Calculated properties

α-UB2C by HSE (remark: doubtful: it includes the strain energy of another functional's geometry) -> formation energy -0.45 eV per atom
Ga2Ni5Fe (I4/mmm) by HSE (remark: doubtful: it includes the strain energy of another functional's geometry) -> formation energy -0.27 eV per atom
Au3Mg4As (R-3m) by GGA-PBEsol -> formation energy -0.51 eV per atom
Al5CuNi6 (Immm) by GGA-PBEsol -> formation energy -0.58 eV per atom
LiAlS2 (lithium aluminum disulfide) (I-42d) by r²SCAN -> formation energy -1.50 eV per atom
Cd3TeSe2 (C2) by BEEF-vdW (remark: doubtful: it includes the strain energy of another functional's geometry) -> formation energy -0.42 eV per atom
In4Sb4SeS3 (Cm) by r2SCAN+rVV10 (remark: doubtful: it includes the strain energy of another functional's geometry) -> formation energy -0.45 eV per atom
PdNi3PtZr (R3m) by SevenNet-l3i5 (machine-learned potential) -> formation energy -0.45 eV per atom
SnTi6ZrSi3 (R3m) by r²SCAN -> formation energy -0.61 eV per atom
BaSr2Zr2PbO9 (P3m1) by SCAN -> formation energy -3.07 eV per atom
MnYLaKO5 (Imm2) by HSE -> formation energy -2.75 eV per atom
Pt5PdCu6 (P2/m) by r²SCAN -> formation energy -0.15 eV per atom
Lu4Ba3O9 (R32) by GGA-PBEsol -> formation energy -3.29 eV per atom
Cd5STe3Se (Cm) by r²SCAN -> formation energy -0.48 eV per atom
NiTiSrAs2 (I-4m2) by GGA-PBEsol -> formation energy -0.91 eV per atom
Ga2HfY2 (P4/mbm) by LDA (remark: doubtful: it includes the strain energy of another functional's geometry) -> formation energy -0.46 eV per atom
HfPtGe (P-62m) by SevenNet-l3i5 (machine-learned potential) -> formation energy -0.86 eV per atom
CrRbSe2 (P-3m1) by rSCAN (remark: doubtful: it includes the strain energy of another functional's geometry) -> formation energy -1.05 eV per atom
ZnCuIr2 (P4mm) by PET-OMAD-S (machine-learned potential) -> formation energy -0.05 eV per atom
AlPd2Sc4 (R-3m) by r²SCAN -> formation energy -0.63 eV per atom
ordered Cs0.75Rb0.25Se3 (P1) by r²SCAN -> formation energy -0.64 eV per atom
Ti6CBi2 (I4/mmm) by HSE (remark: doubtful: it includes the strain energy of another functional's geometry) -> formation energy -0.33 eV per atom
ZrTiV4Ge4 (P4/m) by AM05 (remark: doubtful: it includes the strain energy of another functional's geometry) -> formation energy -0.41 eV per atom
NiTeO4 (Imma) by r²SCAN (remark: not the ground state) -> formation energy -0.96 eV per atom